crystal & space group & case & functional & result \\
\hline
Y$_2$O & #186 & - & r²SCAN+rVV10 & density of states N(E) averaged over approximately E$_F$ ± 0.2 eV 0.852 states/eV per atom \\
HgZn$_3$Se$_2$Te$_2$ & #160 & uniaxially strained by +1% along [1$\bar{1}$00] & MACE-MPA-0 (machine-learned potential) & volume 28.5 Å3/atom \\